At the r2SCAN+rVV10 level, one Cs atom on free-standing monolayer 1T-PtSe2 with one Pt vacancy (at the transition state for passing through) shows a vertical displacement from the sheet midplane, upward positive of 0.47 Å, an electrons lost by Cs according to Bader charge analysis of 0.74 e, a Hirshfeld spin moment of Cs of 0.03 μ_B, a total spin moment M_tot of 1 μ_B, a minimum Cs–Se distance of 3.15 Å and a minimum Cs–Pt distance of 3.56 Å. At the r2SCAN+rVV10 level, single Nb atom on freestanding GaSe monolayer with one Se vacancy in the top Se layer (where it lands from above) (remark: this method missed its lab check) shows a vertical displacement from the sheet midplane, upward positive of 2.81 Å. According to r2SCAN+rVV10, isolated Re atom on free-standing monolayer octahedral (1T) PtSe2 with one Pt site vacant (where it lands from above) (remark: this method missed its lab check) has a vertical displacement from the sheet midplane, upward positive of 2.39 Å. At the r2SCAN+rVV10 level, single Sc atom on freestanding monolayer 1H-WSe2 with an O_Se substitutional defect in the upper face (where it lands from above) (remark: this method missed its lab check) shows a vertical displacement from the sheet midplane, upward positive of 2.31 Å.